First-principles data

With HISS, we obtain for H_i near the interface of nitrided SiO2 with polar-face 4H-SiC (1.0 Å into the 4H-SiC from interface 1, the Si face, (0001), of 4H-SiC against nitrided SiO2, bonded to 1 C + 1 Si at charge +1, bonded to 2 Si at charge -1) (remark: one site in one model; shallow levels aren't counted; its depth differs with its charge) a stable charge state at the VBM of 4H-SiC of 1 e and a q(E_F = E_C), 4H-SiC of -1 e.